Within r2SCAN, WHfO5 (C2/m, no. 12) (-0.5% strain applied along the [001] axis) (remark: doubtful) is found to have a mean electron mass of 1.27 m_e.
MgAlInSiO6 (R3) was studied in vdW-DF-cx, where its mean electron mass equals 0.36 m_e.
Within PBEsol, CdNiF6 (R-3, no. 148) (+2% strain applied along the [0001] axis) (remark: doubtful) is found to have a mean electron mass of 3.28 m_e.
Within SCAN, K4ZnAsP (R3m) is found to have a mean electron mass of 0.27 m_e.
Mg3Cd2HgTe6 (Cm) (+3% uniaxial strain along [100]) was studied in r2SCAN, where its mean electron mass equals 0.14 m_e.
Within r²SCAN+D3(BJ), CH4N2O (Pnma) (remark: doubtful) is found to have a mean electron mass of 0.95 m_e.
K3AlP2 (C2/c) was studied in HSE06, where its mean electron mass equals 0.33 m_e.
Within PBEsol, Si2C3 (C2/m, no. 12) (+2% strain applied along the [100] axis) is found to have a mean electron mass of 0.57 m_e.
Within r²SCAN-L, Mg2HfTiN4 (P-1) (P-1 order) (remark: doubtful: the cells may differ in a second way, such as a distortion that only some of them made, so their differences needn't come from the stated change) is found to have a mean electron mass of 0.47 m_e.
SnPb7Te8 (Fm-3m, no. 225) was studied in PBEsol (remark: doubtful: the gap is so narrow that the bands may be inverted), where its mean electron mass equals 0.11 m_e.
Within r²SCAN+D3(BJ), C2H8IN (C2/m, no. 12) is found to have a mean electron mass of 0.81 m_e.
carbon dioxide (CO2) (Pbcn, no. 60) (at 2 GPa) was studied in r²SCAN+D4, where its mean electron mass equals 0.72 m_e.